First-principles data

HSE06, as a correction to r²SCAN+rVV10 gives the (001) CsMgSiTe3 surface in C2/m (remark: edges about 2.4 eV deeper on a face of like energy) a HSE06 ionization potential of 2.07 eV and a depth of the HSE06 conduction band edge below the vacuum level at the most stable surface of -0.52 eV.
HSE06, as a correction to r²SCAN+rVV10 gives the (0001) CsNaLu2Te4 surface in P63/mmc (remark: about 1.8 eV more on a face of like energy) a HSE06 ionization potential of 1.48 eV and a depth of the HSE06 conduction band edge below the vacuum level at the most stable surface of -0.43 eV.
HSE06, as a correction to r²SCAN+U+rVV10 predicts that the (001) NiMo3F20 surface in P-1 (remark: about 0.7 eV less on a face of like energy) has a HSE06 ionization potential of 10.53 eV and a depth of the HSE06 conduction band edge below the vacuum level at the most stable surface of 7.80 eV.
HSE06, as a correction to r²SCAN+rVV10 gives the (001) surface of WO(PO4)F in P-1 a HSE06 ionization potential of 9.96 eV and a depth of the HSE06 conduction band edge below the vacuum level at the most stable surface of 5.20 eV.
HSE06, as a correction to r²SCAN+rVV10 gives the (001) NaBa7MnMo7O32 surface in P-4 (remark: from the mean of two faces 0.4 eV apart) a HSE06 ionization potential of 8.11 eV and a depth of the HSE06 conduction band edge below the vacuum level at the most stable surface of 5.54 eV.
HSE06, as a correction to r²SCAN+rVV10 predicts that the (001) Hg3Ga2Sn6I14Br2Cl8 surface in P-1 has a HSE06 ionization potential of 7.96 eV.
HSE06, as a correction to r²SCAN+rVV10 gives the (001) surface of LiScU2O4Cl8 in C2 a HSE06 ionization potential of 8.97 eV.
HSE06, as a correction to r²SCAN gives the (11-20) double perovskite La2MgGeO6 surface (against: GaAs) a HSE06 ionization potential of 7.38 eV and an electron affinity (EA) from the HSE06 hybrid functional of 1.27 eV.